Computed values

crystal	space group	method	remark	energy of mixing from Zr and Al in the Fm-3m structure [meV/atom]
ZrAl	P4/mmm	LAK	doubtful: it includes the strain energy of another functional's geometry	-534.3